Computed values

GGA-PBE run on AgAuSn in I4/mmm, No. 139 (remark: doubtful: it includes the strain energy of another functional's geometry) finished: formation enthalpy = -0.09 eV atom⁻¹
GGA-PBE run on YInAlN3 in P-3m1, No. 164, P-3m1 ordered phase, 0% dissimilar pairs finished: E − E(P3m1 ordering) = -4.845 meV atom⁻¹
GGA-PBE run on ordered Cd0.25Hg0.25Zn0.5S in P3m1, No. 156, under biaxial strain of +2% in the (10-10) plane finished: calculated lowest direct bandgap = 0.666 eV
GGA-PBEsol run on In2AlSb3 in I-4m2, No. 119, under biaxial strain of +0.5% in the (001) plane finished: strain energy = 0.324 meV atom⁻¹, direction-averaged in-plane stress σ_ip (positive for tension) = 0.318 GPa
PBEsol+SOC run on GaAlTe2, sheet, +0.8% biaxial strain in its plane (remark: doubtful) finished: ionisation energy = 5.32 eV
GGA-PBE run on Ta2MoVC4 in C2/m, No. 12, under biaxial strain of -1% in the (001) plane finished: volume = 10.3 Å^3/atom
GGA-PBE run on ordered Mg0.75Zn0.25O in Pm-3m, No. 221 finished: lowest Γ-point phonon frequency excluding acoustic modes (imaginary reported as negative) = 178.7 cm^-1, average high-frequency dielectric constant = 3.725, directionally averaged long-wavelength refractive index = 1.930, double refraction (n_e − n_o) = 0.000
GLLB-SC run on vacancy-ordered double perovskite Cs2SnI6, +1% uniaxial strain parallel to [111] finished: calculated energy gap = 1.02 eV
DFT-LDA run on Tl-2201 (Tl2Ba2CuO6) in I4/mmm, No. 139 finished: highest spin magnetic moment among all atomic sites = 0.000 Bohr magnetons
GGA-PBE run on TiC in P63mc finished: mass density = 4.446 g cm⁻³, average distance from each atom to its closest neighbor = 2.038 angstrom, a-axis lattice constant = 3.158 angstrom, cell length c = 15.54 angstrom, mean distance between the titanium site and the 4 closest atoms = 2.109 angstrom; vs experiment: TiC (face centered cubic, Fm-3m): density = 4.92 g/cm³
rigid-ion Morse (force field) run on MgSn2O5 in Cmcm, No. 63, +2% strain along [010], no Poisson relaxation finished: strain energy = 3.863 meV atom⁻¹, stress along the uniaxial loading direction (positive for tension) = 4.708 GPa
revPBE run on ordered Sc0.25Ga0.25Al0.5N in Pm, No. 6, under biaxial strain of +3% in the (010) plane finished: m_e* = 0.31 mₑ
DFT-LDA run on PtPd2NiSi4 in Pm, -0.75% biaxial strain in the (001) plane finished: volume = 13.7 Å^3/atom
GGA-PBEsol run on Cs2S in P63/mmc, No. 194 finished: mass density = 4.531 g cm⁻³, average distance from each atom to its closest neighbor = 3.483 angstrom, a-axis lattice constant = 5.735 angstrom, cell length c = 7.664 angstrom, avg. 1NN shell distance (Cs site) = 3.736 angstrom; vs experiment: Cs2S (Pnma): density = 4.15 g/cm³ (pycnometric)
GGA-PBEsol run on ordered MgS0.5Te0.5 in P3m1, No. 156, under biaxial strain of +1% in the (0001) plane finished: volume = 27.8 Å^3/atom
PBE+D3(BJ) run on V2PAsS6 in Cm, No. 8 finished: volume = 19.4 Å^3/atom